A Pt atom (in C9H15Pt; bonded to 8 C) of the adsorbed product of the step Pt(MeCp)Me3 → C9H15Pt* + H* (Pt(MeCp)Me3 dissociates at a C-H bond of the ring's methyl) on adsorbate-free Ir (111) facet (surface concentration Γ = 0.98 nm⁻²) was studied in RPBE ΔSCF on r2SCAN+rVV10 geometries (remark: its lab check passed, but had no case like this; its calibration, in a metal, may not carry over; the product may have lower forms; a charge-transfer final state, so the main line may lie higher; less sure for a transition metal in a compound), where its platinum 4f7/2 electron binding energy below the Fermi level after calibration against a single experimental peak equals 73.10 eV. Within r2SCAN ΔSCF on r2SCAN+rVV10 geometries, a C atom (in C6H18HfN3; bonded to 3 H and N; one of 6 alike) of the adsorbed product of the step O-H* + Hf(NMe2)4 → O-Hf(NMe2)3* + HNMe2 on hydroxylated (111)-oriented slab of bixbyite In2O3 with 3.4 bridged OH groups per nm² (surface concentration Γ = 0.56 nm⁻²) (remark: its lab check passed, but had no case like this; the product may have lower forms) is found to have a C 1s binding energy (referenced to the vacuum level of the adsorbate-free surface, calibrated to one measured line) of 289.57 eV. An O atom (bonded to 1 In, 1 Ga and 1 Zn; 3.13 Å from the defect) at an O vacancy (charge 0; the missing O was bonded to 1 In and 1 Ga; nearest metals In at 1.6 Å, Ga at 1.6 Å, In at 3.2 Å, Zn at 3.6 Å and Ga at 3.8 Å) in amorphous InGaZnO4 of low density (4.75 g/cm³) was studied in r2SCAN meta-GGA (remark: not checked against measurements; a learned potential made the glass; with the core hole its sign may differ), where its initial-state O 1s core-level binding energy shift relative to the O average in the defect-free film equals -0.11 eV and its O 1s binding energy shift in the initial-state approximation, relative to the same atom without the defect equals -0.07 eV. Within r2SCAN+rVV10, tetrakis(dimethylamido)hafnium adsorbed on a full inhibitor layer of acetic acid (bound by AcOH + OH* → C2H3O2* + H2O; 3.4 per nm²) on W native oxide, modeled as a-WO3 with 4.1 OH/nm² (cell footprint 1.46 nm²) (remark: may be too low, as electrons probably enter the slab's coarsely sampled conduction band; one patch of a glass that a learned potential made) is found to have a d_min(Hf_molecule–O_inhibitor) of 2.34 angstrom, a d(Hf_ads–O_surf), shortest of 2.22 angstrom, a z-position of the precursor Hf relative to the top heavy atom of the undisturbed layer of 0.2 angstrom and a q_Bader of the adsorbed molecule of 0.89 e. rutile-phase TiO2 doped substitutionally with 1 Al in place of Ti and interstitially with 1 H per 8 formula units (coherent epitaxial (101) film on IrO2, most stable of the arrangements tested, P1 structure, in the ideal rutile frame) was studied in GGA-PBEsol (remark: the same calculation in PBEsol on the r2SCAN+rVV10 structure missed its lab check; for one orientation of the dopants), where its aa component of the electronic dielectric tensor equals 6.67, its high-frequency dielectric constant along b equals 6.39 and its ε∞ (E ∥ c) equals 7.53. aluminum oxide (R-3c, No. 167) (corundum phase, (10-10) biaxial tension, equal in-plane strains, relaxed along the plane normal) was studied in HSE06 on r2SCAN geometries (remark: not checked against measurements; in r2SCAN an instability sets in before the peak), where its ideal biaxial strength estimated at the r2SCAN peak strain equals 33.6 GPa. Within transition-state theory on optB88-vdW//r2SCAN+rVV10 (no better than guessing on published processes), the initial uptake of (2,4-dimethylpentadienyl)(ethylcyclopentadienyl)ruthenium after the inhibitor aniline (100 Pa; a layer with a one-molecule gap in each cell wherever it stays) on uncovered Ru(0001) compared with a SiOCH surrogate, methylated amorphous SiO2 carrying 2.8 Si-bound CH3 and 1.4 OH per nm² (under 10 Pa of precursor) (remark: r2SCAN+rVV10 missed its lab check on sticking probabilities; first steps on ideal surfaces, not a film's selectivity; one patch of a glass that a learned potential made; the limits are for a further step that takes 1 s or no time; the slab may have a lower form; this approach missed its lab check on selectivity; uptake on Ru(0001) may be too high; uptake on SiOCH is rough) is found to have a lower bound on the base-10 logarithm of the uptake rate on Ru(0001) relative to SiOCH at 150 °C of 7.4 and an upper limit of log10(R_Ru(0001)/R_SiOCH) for uptake at 150 °C of 8.9. Within ωB97M(2)//PBE0-D3(BJ), the gas-phase reaction Al(N(CH3)2)2(Me-amd) → Al(N(CH3)2)2 + Me-amd (Me-amd: N,N'-dimethylacetamidinate) (remark: not checked against measurements) is found to have a ΔHr(T = 298 K) of 490.9 kJ mol⁻¹. the surface dissociation step AlH3Cl* + * → AlH2Cl* + H* on Al/Co-terminated CoAl(110) was studied in optB88-vdW//rev-vdW-DF2 (remark: this method puts whole depositions too far uphill), where its ΔE of reaction with adsorbates at infinite separation equals -0.73 eV. an isolated pair of neutral Rb and Sb atoms (lowest electronic state found, spin-unrestricted) was studied in scalar-relativistic r2SCAN, where its twice the total spin projection (2S_z) at 1.3 Å equals 0.00, its twice the total spin projection (2S_z) at 1.4 Å equals 0.00, its twice the total spin projection (2S_z) at 1.5 Å equals 0.00, its twice the total spin projection (2S_z) at 1.6 Å equals 0.00, its twice the total spin projection (2S_z) at 1.8 Å equals 0.00 and its twice the total spin projection (2S_z) at 2 Å equals 0.00. SnO2:Bi (P42/mnm, 6.25% of the Sn sublattice, [Bi] = 1.7×10²¹ cm⁻³) (neutral dopants arranged periodically, fixed undoped r2SCAN cell, without spin-orbit interaction) was studied in r2SCAN meta-GGA (remark: not checked against measurements; its carriers are neither clearly free nor bound), where its magnetic moment per impurity atom equals 0.77 μB, its spin magnetic moment at the Bi site equals 0.21 μB and its magnetic moment on the neighbours of Bi equals 0.47 μB. an O vacancy with added H near the interface of amorphous SiO2 on amorphous InGaZnO4 (model 2) (5.7 Å into the amorphous SiO2 from interface 1) was studied in r2SCAN meta-GGA (remark: one site in one model; shallow levels aren't counted; the passivant doesn't stay bonded at the defect; its depth differs with its charge), where its stable charge state at the a-InGaZnO4 VBM equals 3 e and its stable charge state at the CBM of amorphous InGaZnO4 equals 1 e. the gas-phase reaction NbF5 + HCl → NbClF4 + HF was studied in ωB97M-V//ωB97X-D3(BJ) (remark: this method missed its lab check on transition metals' reaction enthalpies), where its ΔHr(T = 298 K) equals 32.9 kJ mol⁻¹, its free enthalpy of reaction ΔrG at 100 °C and 1 bar equals 30.8 kJ mol⁻¹, its free enthalpy of reaction ΔrG at 200 °C and 1 bar equals 30.2 kJ mol⁻¹, its free enthalpy of reaction ΔrG at 300 °C and 1 bar equals 29.7 kJ mol⁻¹ and its free enthalpy of reaction ΔrG at 400 °C and 1 bar equals 29.1 kJ mol⁻¹. N on O's site in amorphous In-Ga oxide (In:Ga = 3:1) (at an O site originally bonded to Ga at 1.81 Å, Ga at 1.99 Å, In at 2.10 Å, Fermi level at the conduction band minimum, against ½N2 and ½O2) was studied in DD-PBE0 (remark: a learned potential made the glass; not checked against measurements, and a related check on crystals missed; one site in one model; includes a lasting rearrangement of the glass), where its formation energy at charge -1 equals 3.66 eV. Within ωB97M-V/SMD//B3LYP-D4, TS1 (aqueous Si–Ge cleavage by H2F3⁻, Si(GeH3)(OH)2-GeH3 cluster model of SiGe) (3 further explicit waters, etchant at 1 mol/L, associative path; at this point: Si-F forms and H transfer) is found to have a WBI of the Si–Ge bond to the leaving group of 0.92, an intrinsic atomic orbital partial charge on the central silicon atom of 1.13 e, an IAO-derived partial atomic charge on the Ge being displaced of 0.18 e and a bond order (Wiberg) of the nascent Si–F bond of 0.17. One Ar atom in borosilicate glass (BSG) with 4 B atoms per 15 Si atoms (Si30B8O72 cell) (at the transition state in the bottleneck of one simulation cell, within a ring of 8 Si and 8 O, centered 2.04 Å from the nearest atom of the unperturbed glass, shortest contact Ar···O 2.73 Å) was studied in r2SCAN+rVV10 (remark: the glass is a bond-switching model), where its net Bader charge of the argon atom equals 0.00 e, its largest single-atom displacement of the glass network equals 0.78 angstrom and its glass strain energy equals 0.54 eV. the gas-phase reaction SeBr2 + H2O → SeBr(OH) + HBr was studied in PBE0-D3(BJ) (remark: not checked against measurements), where its 298 K reaction enthalpy equals 66.8 kJ mol⁻¹ and its reaction entropy change at 298 K, 1 bar equals 3 J/(mol K). Within r2SCAN+rVV10, the reaction O-H* + O-Hf(NMe2)3* → (O)2Hf(NMe2)2* + HNMe2 (later ligand exchange; following O-H* + Hf(NMe2)4 → O-Hf(NMe2)3* + HNMe2; the grafted Hf is bonded to two O and one OH of the surface) on hydroxylated monoclinic HfO2(001) with 7.6×10¹⁴ cm⁻² bridging OH groups (cell cross-section 1.06 nm² parallel to the surface) is found to have a Bader atomic charge Q(O) of the reacting atom in the transition-state structure of -1.35 e, a Bader atomic charge Q(H) of the reacting atom in the transition-state structure of 0.59 e and a Bader atomic charge Q(N) of the reacting atom in the transition-state structure of -1.25 e. A Sb atom occupying a Ga lattice site in wurtzite gallium(III) nitride (most stable configuration of each charge state) was studied in HSE06 hybrid DFT (remark: not checked against measurements), where its change in defect formation energy at -1.5% volumetric strain under hydrostatic deformation, charge state +1, Fermi level at the VBM equals 188 meV, its change in defect formation energy at +1.5% volumetric strain under hydrostatic deformation, charge state +1, Fermi level at the VBM equals -183 meV, its formation enthalpy change of the defect in charge state +1 with -2% equibiaxial strain in the (001) plane, Fermi energy at the valence-band edge equals 367 meV, its formation enthalpy change of the defect in charge state +1 with +2% equibiaxial strain in the (001) plane, Fermi energy at the valence-band edge equals -306 meV, its change in defect formation energy at -1% strain under uniaxial stress along [100], charge state +1, Fermi level at the VBM equals 100 meV and its change in defect formation energy at +1% strain under uniaxial stress along [100], charge state +1, Fermi level at the VBM equals -44 meV. germanium (Fd-3m, No. 227) (relaxed [111] tensile loading at a fixed hydrostatic pressure of 4 GPa, with the pressurized crystal as the stress and strain reference) was studied in RPBE (remark: not checked against measurements), where its ideal strength in tension (first peak of the true stress vs. strain curve) equals 14.7 GPa and its engineering tensile strain at peak stress equals 20 %. Within HSE06-D3(BJ)//r2SCAN+rVV10, the reaction Mo(PhEt)2 → Mo(PhEt)* + PhEt (Mo(PhEt)2 = bis(ethylbenzene)molybdenum) on amorphous SiO2 with 4.1×10¹⁴ OH/cm² (cell footprint 1.45 nm²) (remark: not checked against measurements; one patch of a glass that a learned potential made; the slab has a lower form) is found to have a ΔE_rxn (separated reactants → separated products) of 1.51 eV. adsorbed CH2NH2 on the silicon-terminated (210) surface of TiSi (indexed with b < c < a) was studied in optB88-vdW//rev-vdW-DF2 (remark: the same calculation in rev-vdW-DF2 missed its lab check), where its formation energy taking CH4(g), NH3(g) and H2(g) as reference states equals 0.51 eV. the process TaI(g) + e⁻ → Ta⁺(g) + I(g) + 2e⁻ was studied in ωB97M-V//ωB97X-D3(BJ) (remark: not checked against measurements; includes a large, rough spin-orbit shift; a ground state's spin is unsure; an atom's spin-orbit lowering may be too small), where its 0 K thermochemical threshold energy equals 9.89 eV. Within r2SCAN+rVV10//rev-vdW-DF2, the dissociation of adsorbed Al(CH3)3Cl into adsorbed Al(CH3)3 and Cl on Rh(211) (remark: the same calculation in rev-vdW-DF2 missed its lab check; a pose with a barely broken bond is lower; the saddle is mainly another motion than the bond's breaking; the slab's lower magnetic state isn't used; further bonds break past the saddle) is found to have a transition-state energy relative to the adsorbed reactant of 0.22 eV. Within RPBE//rev-vdW-DF2, the reaction CoO(tmeda)* → Co(tmeda)* + O* on Co(0001) (tmeda: tetramethylethylenediamine) (remark: this method puts whole depositions too far uphill) is found to have a ΔE of reaction with adsorbates at infinite separation of -0.09 eV. the gas-phase dissociative ionization e⁻ + Ge(OEt) → Ge + OEt⁺ (rearranged) + 2 e⁻ was studied in r2SCAN-D4//ωB97X-D3(BJ) (remark: not checked against measurements; an atom's spin-orbit lowering may be too small), where its 0 K thermochemical threshold energy equals 10.03 eV. Within r2SCAN+rVV10, the reaction Si-H + HF → Si-F + H2 of one molecule with one Si-H bond in amorphous SiCN:H dielectric whose H atomic fraction is 39% (represented by Si36N22C28H54) (at one 1.5 Å bond picked for a low transition state, with the attacked Si bonded to 1 H, 2 N and 1 C, and the leaving H to 1 Si, with the molecule beside it, before it reacts) (remark: the glass is a bond-switching model) is found to have a Bader atomic charge Q of the attacked silicon centre of 2.94 e, a Bader charge of the leaving hydrogen of -0.69 e, a net atomic charge of the molecule's F from Bader analysis of -0.78 e and a partial charge (Bader) on the transferred H of 0.69 e. A Be atom occupying an Al lattice site in zinc-blende aluminum arsenide (in the q = -1 charge state) was studied in GGA-PBEsol, where its direction-independent on-site spring constant k of beryllium equals 6.8 eV/Å². the gas-phase formation of TaHBr4 and AlH2Br from TaBr5 and AlH3 via ligand exchange was studied in ωB97M-V//ωB97X-D3(BJ) (remark: not checked against measurements), where its ΔHr(T = 298 K) equals -54.0 kJ mol⁻¹, its free enthalpy of reaction ΔrG at 100 °C and 1 bar equals -65.0 kJ mol⁻¹, its free enthalpy of reaction ΔrG at 200 °C and 1 bar equals -68.1 kJ mol⁻¹, its free enthalpy of reaction ΔrG at 300 °C and 1 bar equals -71.1 kJ mol⁻¹ and its free enthalpy of reaction ΔrG at 400 °C and 1 bar equals -74.2 kJ mol⁻¹. Within PBE0-D3(BJ) on r2SCAN+rVV10 geometries, the reaction Si-O + NH3 → Si-NH2 + H-O of one molecule with one Si-O bond in amorphous-phase MgSiO3 (lowest obtained in a survey of bonds of the same type) (remark: barely checked against measurements; a learned potential made the glass; probably about 0.2 eV too low, to judge by coupled cluster on molecules; the search is unsure in glasses with a metal; the attacked bond doesn't fully break; a higher saddle may lie on the way) is found to have an energy of the activated complex relative to the free gas and the bare glass of 0.23 eV. Within r2SCAN meta-GGA, wurtzite AlN with In on 33.3% of the cation sites ((0001) film at -1% biaxial strain, one quasi-random Al32In16N48 cell) (remark: the same calculation in r2SCAN+rVV10 missed its lab check) is found to have an ε∞ perpendicular to c of 4.95 and a high-frequency relative permittivity ε∞ along c of 5.21. Within transition-state theory on rev-vdW-DF2//r2SCAN+rVV10, the reaction Ta(NtBu)(NMe2)3 → Ta(NMe2)3* + NtBu* (Ta(NtBu)(NMe2)3 = (tert-butylimido)tris(dimethylamido)tantalum) on bare (0001) face of ruthenium (1.01 nm² supercell, gas pressure 10 Pa) (remark: this method missed its lab check on sticking probabilities; crowded by its periodic images; with estimated vibrations) is found to have a log10 of the surface reaction rate constant relative to the adsorbed state, k in s⁻¹, T = 250 °C of 6.1.